First-principles data

| Formula | System | Method | Remark | C_Q(¹⁷O) [MHz] |
|---|---|---|---|---|
| melt-quenched amorphous InGaZnO4 (quench rate 270 K/ps) | O atom (bonded to 1 In and 3 Zn; 3.89 Å from the defect) at an O vacancy holding one H (charge +1; as H on metal; the missing O was bonded to 1 In, 1 Ga and 1 Zn; nearest metals Ga at 2.0 Å, In at 2.1 Å, Zn at 2.7 Å, In at 3.1 Å and Ga at 3.4 Å) | HSE06 on r2SCAN geometries | such values missed their lab check; a learned potential made the glass | -2.10 |